DFT results

## Na3Ca2UO6 (No. 12)
r2SCAN+U results
ΔH_f: -2.9 eV per atom

## Bi2PuO4Te (P4/mmm)
r2SCAN meta-GGA results
ΔH_f: -1.9 eV per atom